Simulation summary

outward diffusion of H at the Si-terminated IrSi(011) surface, axes b < a < c, 1.3 H atoms/nm², from its most stable site up to 2.15 Å deep to that on the surface, no tunneling | BEEF-vdW + harmonic transition-state theory on rescaled rev-vdW-DF2 geometries and vibrations (remark: not checked against measurements) | log10 of the rate constant in s⁻¹ (200 °C) 9.9 | log10 of the rate constant in s⁻¹ (300 °C) 10.4 | log10 of the rate constant in s⁻¹ (400 °C) 10.8
loss of PF3 from gas-phase Ni(PF3)2⁺ to form Ni(PF3)⁺ | ωB97M-V//ωB97X-D3(BJ) (remark: not checked against measurements; the double hybrid and the other functionals disagree) | dissociation energy at 0 K 1.37 eV
the reaction CH3O* → HCHO* + H* on Ru(10-15) | rev-vdW-DF2 | C-H distance in the transition state (breaking bond) 1.50 Å | magnitude of the transition state's imaginary frequency (rigid slab) 845 cm-1 | net Bader charge on the adsorbate in the transition state -0.48 e | zero-point correction to the forward barrier -0.19 eV
bixbyite In2O3 (Ia-3), Li on In's site, C2-symmetric In site, charge -2 | HSE06 hybrid DFT | distance from Li to O (the 2 nearest O) 2.05 Å | distance from Li to O (the 3rd to 4th nearest O) 2.36 Å | distance from Li to O (the 5th to 6th nearest O) 2.45 Å
cobalt disilicide, A-type step on the (111) surface, fluorite structure, unreconstructed, terrace ending in a whole Si-Co-Si layer, one layer high, from the vicinal (113) surface with terraces 5.4 Å wide, third lowest-energy edge termination in PBEsol at midway chemical potentials, whose least coordinated atom is Co with 4 neighbours, with 1 fewer Si atom per period than the crystal and its terraces would have | DFT (PBEsol) (remark: the same calculation in r2SCAN+rVV10 missed its lab check) | step formation energy per period (chemical potentials midway between the pure elements' limits) 1561 meV | step formation energy per length (chemical potentials midway between the pure elements' limits) 415.6 meV/Å | step formation energy per period (Co-rich, at pure Co's chemical potential) 1124 meV | step formation energy per period (Si-rich, at pure Si's chemical potential) 1999 meV
gas-phase ion-pair formation e⁻ + MoCl5(OMe2) → MoCl4(OMe2)⁺ + Cl⁻ + e⁻ | ωB97M-V//ωB97X-D3(BJ) (remark: not checked against measurements) | thermochemical threshold energy at 0 K 6.38 eV
beta-gallium(III) oxide, carbon–magnesium complex (C_O–Mg_Ga), charge +2, at a 6-fold site of Ga and a 3-fold site of O, C1 symmetry, local vibrational mode: the 2nd highest of 2, mainly a stretch of O-C | HSE06 at r2SCAN's lattice (remark: its lab check passed, but had no case like this) | harmonic wavenumber 1043 cm-1
HZO (Pc), iron on the hafnium site, polar orthorhombic phase, Hf and Zr in alternate (001) planes, charge -1, spin 5/2, about C1 symmetry | HSE06 hybrid DFT | net spin on all the Fe atoms 4.32 electrons | net spin on all the Hf atoms 0.01 electrons | net spin on all the O atoms 0.65 electrons | net spin on all the Zr atoms 0.02 electrons
the first intermediate in the aqueous cleavage of the Si-N bond of Si(NH2)F2-NH2 (a cluster model of silicon nitride) by water, 3 further explicit waters, in pure water, associative path; at this point: adduct | B3LYP-D4/C-PCM | Si-N distance (bond to the leaving group) 1.725 Å | Si-O distance (new bond) 1.985 Å | angle between the new bond and the bond to the leaving group 85 degrees
methylated amorphous SiO2 (a model of SiOCH), with 2.8 Si-CH3 and 1.4 OH per nm², triisobutylaluminium adsorbed, 1.45 nm² cell, gas at 10 Pa | transition-state theory on ωB97M-V//r2SCAN+rVV10 (remark: not checked against measurements; crowded by its periodic images; one patch of a glass that a learned potential made; the slab may have a lower form) | log10 of the equilibrium fractional coverage by the intact molecule, ignoring reactions (250 °C) -3.4
layered hexagonal (held flat) AlN with In on 16.7% of the cation sites, clamped to the wurtzite phase's (0001) plane at +2% biaxial strain, one quasi-random Al40In8N48 cell | r2SCAN+rVV10 | mean Bader charge of Al 2.52 e | mean Bader charge of In 1.65 e | mean Bader charge of N -2.37 e
Al (Fm-3m), (5 -1 1) surface, unreconstructed, vicinal to (100) | LDA on rescaled PBEsol geometries (remark: not checked against measurements) | work function 4.36 eV